Computed values

Q: What does LDA give for MgPd2Ga2Sn [R3m]?
A: The mass density is 7.50 g/cc and the density of states at the Fermi level is 0.35 per eV per atom.

Q: What does r2SCAN give for RhPd8B [P-31m]?
A: The mass density is 11.25 g/cc, the energy above the lowest-energy combination of other phases is 53 meV per atom, the cohesive energy is 4.53 eV/atom and the density of states at the Fermi level is 0.68 per eV per atom.

Task: estimate the r2SCAN+rVV10 result for AcAlF6 [R-3].
Answer: mass density 6.43 g/cc, energy above the lowest-energy combination of other phases -9 meV per atom and cohesive energy 5.89 eV/atom

Task: estimate the r2SCAN result for LiAu(IO3)4 [P-1].
Answer: mass density 5.47 g/cc and cohesive energy 2.86 eV/atom

Task: estimate the r2SCAN+U result for Sr4CoNbO8 [Cmmm].
Answer: mass density 5.57 g/cc and energy above the lowest-energy combination of other phases -27 meV per atom

Q: What does r2SCAN give for Pr2Co2B2Cl [I4/mmm]?
A: The mass density is 6.57 g/cc, the energy above the lowest-energy combination of other phases is 29 meV per atom and the density of states at the Fermi level is 0.45 per eV per atom.

Task: estimate the r2SCAN result for Ra5Sc4O11 [Cc].
Answer: mass density 6.90 g/cc, energy above the lowest-energy combination of other phases 38 meV per atom and cohesive energy 5.96 eV/atom

Q: What does r2SCAN give for KB4CN3 [Cmcm]?
A: The mass density is 1.86 g/cc, the energy above the lowest-energy combination of other phases is 10 meV per atom and the cohesive energy is 6.30 eV/atom.

Q: What does r2SCAN+rVV10 give for Cd2PdF6 [Cmce]?
A: The mass density is 6.36 g/cc, the energy above the lowest-energy combination of other phases is 23 meV per atom and the cohesive energy is 3.52 eV/atom.

Task: estimate the r2SCAN+rVV10 result for LaSbSe [I4/mmm].
Answer: mass density 6.73 g/cc, energy above the lowest-energy combination of other phases 20 meV per atom, cohesive energy 5.00 eV/atom and density of states at the Fermi level 0.09 per eV per atom

Q: What does r2SCAN give for TbMgNi2Sb2 [P-4m2]?
A: The mass density is 7.51 g/cc, the energy above the lowest-energy combination of other phases is 59 meV per atom and the density of states at the Fermi level is 0.45 per eV per atom.

Task: estimate the PBEsol result for LiTi2Os3Si3 [Amm2].
Answer: mass density 10.28 g/cc and density of states at the Fermi level 0.31 per eV per atom